DFT results

Calculations on a Ga atom (with a share of the trapped electrons; neighbours O at 1.81, 1.83 and 1.97 Å; nearest metal Ga at 2.46 Å; 2.46 Å from the defect) at interstitial H (charge -1; as a hydroxyl; nearest metals Zn at 2.4 Å, Ga at 2.5 Å, In at 2.5 Å, In at 2.8 Å and Ga at 3.2 Å) in reduced-density amorphous InGaZnO4 (ρ = 5.53 g cm⁻³) with r2SCAN (remark: a learned potential made the glass; metals trap two of the electrons, and in HSE06 such forms are almost never as stable as charge +1; includes a lasting rearrangement of the glass) yield a change in atomic-sphere s occupancy Δn_s (same atom, with the defect minus without) of 0.11.